Calculated properties

the study of a defect (r2SCAN, against HSE06's band edges) run on Sr3Ga3SbSi2O14 (P321), Cl_i finished: ΔHf of the defect at EF = E_VBM + Eg/2 in its most favorable growth limit = 3.29 eV, E_f(Cl_i) at EF = E_VBM + Eg/2 with μ_Cl at its elemental value = 2.09 eV